DFT results

Compound; Space group; Method; D(EF) with spin-orbit interaction [per eV per atom]
ThMoB4; Cmmm; r2SCAN; 0.32